Nb5Ru6Cu (Immm) was studied in r2SCAN, where its wavelength of the dip in reflectivity equals 670 nm and its dip reflectance equals 57 %.